Simulation summary

rVV10 gives monoclinic RhMn2NiSe8 in C2/m, #12 (remark: not the ground state) an alloy formation enthalpy from the P-3m1 parent compounds RhNi3Se8 and RhMn3Se8 of 13.53 meV per atom and a VRH Poisson's ratio of 0.325.